- monoclinic ScAg3Au (Cm): DFT-r2SCAN N(EF) with SOC 0.33 per eV per atom
- Zr2NbIr (P4/mmm): DFT-r2SCAN L* 82, CIE 1976 a* coordinate 0.00, b* 4, colour coordinate C* (CIELAB) 4
- orthorhombic Mn2RhPd (Cmmm): DFT-r2SCAN K0 155 GPa
- rhombohedral Sr2Ni16Al (R3m): DFT-r2SCAN Ni–Al nearest-neighbor distance 2.31 Å, smallest nickel–nickel separation d_min 2.37 Å, Sr–Ni nearest-neighbor distance 2.99 Å
- Pb4GeTe5 (I4): r2SCAN+rVV10 Ge–Te nearest-neighbor distance 2.77 Å, Pb–Te nearest-neighbor distance 3.15 Å
- orthorhombic CaMg14NiO16 (Pmmm): r2SCAN+U shifted to the HSE06 gap long-wavelength refractive index 1.72, clamped-ion dielectric permittivity ε(∞) 2.95, refractive index at 589 nm 1.73, Δn(λ → ∞) 0.015, double refraction for 589 nm light 0.017, Vd 61
- triclinic Au4SnSb (P1): DFT-r2SCAN hyperbolic bandwidth 0.00 eV, absorptive part ε2 of the interband dielectric function averaged from 800 to 2500 nm 50
- monoclinic YbBeH4 (C2/c): DFT-r2SCAN absorptance averaged over the solar spectrum in the opaque limit 78 %, fraction of daylight transmitted by a 10-nm-thick film 71 %, hyperbolic bandwidth 0.00 eV, absorptive part ε2 of the interband dielectric function averaged from 800 to 2500 nm 7.7